First-principles data

YIn3O6 (space group No. 7) by GGA-PBEsol → mixing energy relative to In2O3 and Y2O3 in the Pbcn structure 10.04 meV per atom